Computed values

With r2SCAN, we obtain for germanium [Fd-3m] (tensile loading in the [111] direction, uniaxial stress state) a [1-10] lateral strain at a longitudinal tensile strain of 15% of -1.2 %, a [1-10] lateral strain at a longitudinal tensile strain of 17.5% of -1.3 %, a [1-10] lateral strain at a longitudinal tensile strain of 20% of -1.5 % and a [1-10] lateral strain at a longitudinal tensile strain of 22.5% of -1.2 %.

With one-shot HSE06 on r²SCAN+rVV10 orbitals and geometries, we obtain for a free-standing (110) film of 8 cation layers cut from monoclinic (P21/c) Hf0.5Zr0.5O2 (Hf and Zr in alternate planes, at +1.5% biaxial strain, bare) (remark: not checked against measurements; the k-mesh can miss a band edge) an ionization potential (IP) at the face with the higher vacuum level of 6.80 eV, an IE (lower-E_vac face) of 6.77 eV, a depth of the conduction band minimum below the higher of the two surface vacuum levels of 1.53 eV, an electron affinity (EA) on the lower-vacuum-level side of 1.50 eV and a theoretical band gap (counting any surface states) of 5.27 eV.

Calculations on Cl on O's site in amorphous In-Ga-Zn oxide (In:Ga:Zn = 1:2:1) (at an O site originally bonded to Ga at 1.86 Å, In at 2.06 Å, In at 2.16 Å, Fermi level at the conduction band minimum, against ½Cl2 and ½O2) with HSE06 (remark: a learned potential made the glass; not checked against measurements; one site in one model; may include the glass's own relaxation; the ion has left its site, so it's more like an interstitial near a neutral vacancy) yield a charged-state formation energy (q = -1) of 2.33 eV.

With r²SCAN ΔSCF on r²SCAN+rVV10 geometries, we obtain for a surface Si atom (bonded to 4 Ni and Si, and to Si of the adsorbate; 0.1 Å above the adsorbate-free surface's top heavy atom) beside reacted SiH3Cl (split into SiH3 (on Ni and Si) and Cl (on Si)) on bare NiSi(010), in the setting Pnma, whose b is the shortest axis (coverage 0.89 per nm²) (remark: its lab check passed, but had no case like this; the thin slab distorts; the surface is metastable, as it has a lower form; other products may be lower) a Si 2p3/2 core-level binding energy (CLBE, Fermi-level reference, aligned to one measured peak) of 99.21 eV, a Si 2p3/2 BE shift from the substrate signal of -0.36 eV, an initial-state term of ΔE_B(Si 2p3/2) relative to the substrate line of -0.29 eV and a Si 2p3/2 XPS shift due to final-state effects, measured from the substrate's own peak of -0.07 eV.

With rev-vdW-DF2//r²SCAN+rVV10, we obtain for the reaction SiMe2(nOct)(NMe2) → C12H28NSi* + H* (by C-H scission; SiMe2(nOct)(NMe2) = (dimethylamino)dimethyl(octyl)silane) on clean Cu(111) (lateral cell area: 1.48 nm²) (remark: not checked against measurements) a reaction energy before product desorption, relative to the separated reactants, with the surface annealed of -0.88 eV.

With scalar-relativistic CCSD(T), we obtain for an isolated pair of neutral Mn and Pb atoms (lowest electronic state found, relative to the separate atoms) (remark: not checked against measurements; lacks spin-orbit coupling, which matters here) an interatomic potential at 1.6 Å of 16.88 eV, an interatomic potential at 1.8 Å of 6.983 eV, an interatomic potential at 2 Å of 2.391 eV, an interatomic potential at 2.2 Å of 0.297 eV and an interatomic potential at 2.4 Å of -0.594 eV.

With HSE06 on r²SCAN geometries, we obtain for an In atom (bonded to 5 O; 3.51 Å from the defect) at an O vacancy holding two H (charge +2; as one H on metal and a hydroxyl; the missing O was bonded to 2 In, 1 Ga and 1 Zn; nearest metals Ga at 1.9 Å, Zn at 2.4 Å, In at 2.7 Å, In at 3.0 Å and In at 3.7 Å) in amorphous In-Ga-Zn oxide (In:Ga:Zn = 3:2:1) (remark: such values missed their lab check, which had only other elements; a learned potential made the glass) a C_Q(¹¹⁵In) of 208 MHz.

With HSE06, we obtain for Nb-site Ga in rhombohedral LN [R3c] (remark: a further charge may be stable) a lowest stable net charge of -2 e.

Calculations on the gas-phase addition pathway from OsO4 + NH3 to OsO3(NH2)(OH) with CCSD(T)//ωB97X-D3(BJ) (remark: not checked against measurements; its basis overbinds saddles with such heavy atoms, so the barrier is probably too low) yield an activation enthalpy at 298 K relative to the separated reactants on the singlet surface of 117.8 kJ/mol.

Calculations on Co adatom on a free-standing GaSe monolayer containing a single top-layer Se vacancy with rev-vdW-DF2 on r²SCAN+rVV10 geometries (remark: the same calculation in r2SCAN+rVV10 missed its lab check) yield an E_sheet + E_free atom − E_sheet+atom at the most stable site of 5.21 eV, a transition-state energy for penetration relative to the free atom of -2.59 eV, a ΔE_min (ref. adatom on pristine sheet) of -2.89 eV and a relative energy of the pass-through transition state (zero: adatom on pristine sheet) of -0.27 eV.

With HSE06, we obtain for low-density a-InGaZnO4 (5.24 g/cm³) with interstitial O (site whose relaxed geometry at charge 0 is a peroxide anion, cation neighbors In at 2.14 and 2.15 Å for one O, Zn at 2.04 Å and In at 2.28 Å for its partner) (remark: a learned potential made the glass; not checked against measurements, and a related check on crystals missed; one site in one model; includes a lasting rearrangement of the glass) a trap level E_t − E_v (-2/0) of 1.28 eV.

Calculations on O-site N in corundum (aluminium oxide) (charge -1, C2 symmetry, atom: the defect's N, with 4 Al as neighbours) with r2SCAN yield a highest local vibrational mode (LVM) frequency with only this atom allowed to move of 865 cm^-1, a single-atom vibrational frequency along the axis of intermediate stiffness with all other atoms frozen of 776 cm^-1 and a lowest vibrational wavenumber from the single-atom partial Hessian (all other atoms frozen) of 568 cm^-1.

Calculations on interstitial F (F_i) diffusion in low quartz (silicon dioxide) (path: the lowest for long-range travel along one line, charge -1) with r2SCAN (remark: not checked against measurements) yield a migration energy of 0.25 eV.

Calculations on adsorbed H atom (H_ad) on free-standing monolayer 1T-ZrS2 with r²SCAN+rVV10 with spin–orbit coupling (remark: a shallow level, mostly set by the cell's size; depends on the cell's size; such values missed their lab check) yield a trap level E_t − E_v (0/+1) of 1.27 eV, a trap depth E_c − E_t (0/+1) of 0.23 eV and a (+1/0) transition level referenced to vacuum of -5.49 eV.

Calculations on the gas-phase dissociative ionization e⁻ + IrMeF3 → IrF3 + CH3⁺ + 2 e⁻ with ωB97M-V//ωB97X-D3(BJ) (remark: not checked against measurements; a ground state's spin is unsure) yield a reaction threshold energy from thermochemistry at 0 K of 11.83 eV.

With optB88-vdW//rev-vdW-DF2, we obtain for Ta((CH3)3CN)(NH2) adsorbed on N-terminated ε-TaN(10-11) (remark: the same calculation in rev-vdW-DF2 missed its lab check) a formation energy (reference phases: Ta(s), CH4(g), NH3(g), H2(g)) of -0.53 eV.

With rev-vdW-DF2, we obtain for the elementary step CH3CH(CH2)NCHCNC(CH2)CH3* → CH3CH(CH2)NCHCNC(CH2)CH2* + H* on the Ni-terminated (100) surface of δ-Ni2Si (axes b < a < c) a C–H distance in the transition state, breaking bond of 1.68 Å, a modulus of the imaginary harmonic frequency of the transition structure on a rigid slab of 723 cm^-1, a net Bader charge on the adsorbate in the activated complex of -1.31 e and a ZPE correction to the forward barrier of -0.11 eV.

Calculations on the reaction Mo(CO)6 → MoC6O6(NH2)* (in which the surface's Si-N bond parts, with what it took from the surface in brackets) at a full inhibitor layer of pivalic acid (bound by tBuCOOH + NH2* → C5H9O2* + NH3; 3.4 per nm²) on amorphous Si3N4 with 4.3×10¹⁴ cm⁻² NH2 and 4.3×10¹⁴ cm⁻² NH (A = 1.16 nm², P = 10 Pa) with transition-state theory on rev-vdW-DF2//r²SCAN+rVV10 (remark: not checked against measurements; from a constrained structure, not a true saddle; its edge-sharing tetrahedra may be unusually reactive; one patch of a glass that a learned potential made; the slab has a lower form; with estimated vibrations) yield a log k (base 10, k in s⁻¹) for the surface reaction from the adsorbed state at 250 °C of -38.7.

With ωB97M-V//ωB97X-D3(BJ), we obtain for gaseous InF(NH2)⁺ (cation of: amidofluoroindium) a 2S+1 (ground state) of 1.

Calculations on the reaction CCHCC* → CHC* + C2* on Al/Ir-terminated IrAl(110) with RPBE//rev-vdW-DF2 yield an activation barrier relative to the adsorbed reactant of 1.24 eV.

Calculations on the aqueous conversion of [RuO(HO2)2(O2)(H2O)] (trigonal bipyramidal, triplet, ligand bound by 3 O, protonated at O ×2) to [RuO(HO2)2(O2)] (trigonal bipyramidal, singlet, ligand bound by 4 O, protonated at O ×2) (balanced by liquid water; ligand, in any protonation state: peroxide) with LC-ωPBE-D3(BJ)/SMD//B3LYP-D4 with no outer waters (remark: not checked against measurements; a ligand is largely a radical, so the oxidation state is only formal) yield a standard Gibbs energy change (ΔG°, 25 °C) of 14.7 kJ/mol.

With PBEsol, we obtain for wurtzite-type AlN with lithium substituted on 4.17% and silicon on 8.33% of the cation sites (zero pressure, one Al42Si4Li2N48 SQS) a √(C_33^D/ρ) of 10.75 km/s.

Calculations on pseudomorphic Rh on Ti(0001) (2 monolayers) with r²SCAN+rVV10 (remark: the slab's magnetism may be an artefact) yield a work function, φ of 4.98 eV, a shortest interfacial bond length to substrate Ti of 2.56 Å, an abs(m_s) per atom in the topmost layer, Hirshfeld partitioning of 1.35 μ_B and a top-layer ε_d relative to E_F of -1.47 eV.

Calculations on gaseous GeBr3⁻ (singlet, anion of: tribromogermyl radical) with ωB97X-D3(BJ) yield a harmonic vibrational frequency of mode 1 of 6 (ascending order) of 78 cm^-1, a harmonic vibrational frequency of mode 2 of 6 (ascending order) of 79 cm^-1, a harmonic vibrational frequency of mode 3 of 6 (ascending order) of 106 cm^-1, a harmonic vibrational frequency of mode 4 of 6 (ascending order) of 233 cm^-1, a harmonic vibrational frequency of mode 5 of 6 (ascending order) of 233 cm^-1 and a harmonic vibrational frequency of mode 6 of 6 (ascending order) of 259 cm^-1.